Calculated properties

| formula | space group | system | functional | formation enthalpy [eV] |
|---|---|---|---|---|
| Zn3InAlSe6 | R3, #146 | neutral zinc vacancy defect, 33 atoms per supercell, pure elements as reference | hybrid DFT (HSE06) | 2.61 |